Simulation summary

With DFT-HSE06, we obtain for N on O's site next to Na on Mg's site in MgO [Fm-3m] (charge +1, spin 1/2, about Cs symmetry, nucleus: Mg with 6 O at 2.04 to 2.26 Å, 3.01 Å from the atom with the most spin, mean of 2 alike) (remark: this charge is never the stable one) a ²⁵Mg nuclear quadrupole coupling constant of 5.55 MHz, an electric field gradient asymmetry parameter of 0.19, a Voronoi spin population of the atom of 0.005 electrons, a l = 0 projected spin population in the atom's PAW sphere of 0.001 electrons and a PAW-sphere p spin population of the atom of 0.001 electrons.